## CaScCuS₂Te (Cmcm), neutral Vac(Ca) center, 36-atom cell
r2SCAN meta-GGA results
mean radial displacement of the defect's first coordination shell (positive outward): 0.032 Å
largest atomic shift in the host crystal: 0.117 Å

## Hg₂Zn₂S₃Se (Pm), neutral Vac(S) center (site 2 of 3), 32-atom cell
r2SCAN meta-GGA results
mean radial displacement of the defect's first coordination shell (positive outward): -0.046 Å
largest atomic shift in the host crystal: 1.932 Å

## MgZrPdZn (F-43m), neutral Vac(Mg) center, 32-atom cell
r2SCAN meta-GGA results
mean radial displacement of the defect's first coordination shell (positive outward): -0.021 Å
largest atomic shift in the host crystal: 0.056 Å

## TaWSi₄ (C2/m), neutral Vac(Si) center (next to 5 Si, 2 Ta and 3 W), 36-atom cell
r2SCAN meta-GGA results
mean radial displacement of the defect's first coordination shell (positive outward): -0.013 Å
largest atomic shift in the host crystal: 0.112 Å

## NbMo₃As₆ (Cm), neutral Nb(As) center (site 6 of 6), 30-atom cell
r2SCAN meta-GGA results
mean radial displacement of the defect's first coordination shell (positive outward): 0.080 Å
largest atomic shift in the host crystal: 0.342 Å

## FrNiBr₃ (P6₃/mmc), neutral Br(Ni) center, 30-atom cell
r2SCAN meta-GGA results
mean radial displacement of the defect's first coordination shell (positive outward): 0.346 Å
largest atomic shift in the host crystal: 0.398 Å

## SrAg₃Ga₂ (P-1), neutral Ga(Sr) center, 24-atom cell
GGA-PBEsol results
mean radial displacement of the defect's first coordination shell (positive outward): -0.018 Å
largest atomic shift in the host crystal: 0.320 Å

## MnAlGe (Pnma), neutral Mn(Ge) center, 24-atom cell
r2SCAN meta-GGA results
mean radial displacement of the defect's first coordination shell (positive outward): 0.008 Å
largest atomic shift in the host crystal: 0.135 Å

## HfZr₂MoC₄ (R3m), neutral Vac(Hf) center, 32-atom cell
r2SCAN meta-GGA results
mean radial displacement of the defect's first coordination shell (positive outward): 0.042 Å

## Te3Se4 (C2/m), neutral Se-on-Te antisite (site 1 of 2), 35-atom cell
r2SCAN+D3(BJ) results
mean radial displacement of the defect's first coordination shell (positive outward): -0.166 Å
largest atomic shift in the host crystal: 0.212 Å

## Cd2Zn5S5Se2 (R3m), neutral Zn vacancy (site 1 of 5), 42-atom cell
r2SCAN meta-GGA results
mean radial displacement of the defect's first coordination shell (positive outward): 0.015 Å
largest atomic shift in the host crystal: 0.218 Å

## NbRuCoNi (Pmmm), neutral Nb(Co) center, 32-atom cell
GGA-PBEsol results
mean radial displacement of the defect's first coordination shell (positive outward): 0.077 Å
largest atomic shift in the host crystal: 0.158 Å